## manganese nickel germanide MnNiGe in P4/nmm
DFT-r2SCAN results
saturation magnetisation μ_0M_s: 0.92 T
spin polarization at EF: 2 %

## KBaCuH4 in P21/m
DFT-r2SCAN results
principal EFG component Vzz at the K site: -2.14 ×10²¹ V/m²
asymmetry parameter of the electric field gradient at K: 0.18
K quadrupolar coupling constant CQ (absolute value): 3.12 MHz
K NQR frequency ν_NQR (highest line): 1.57 MHz
principal EFG component Vzz at the Ba site: -5.41 ×10²¹ V/m²
asymmetry parameter of the electric field gradient at Ba: 0.65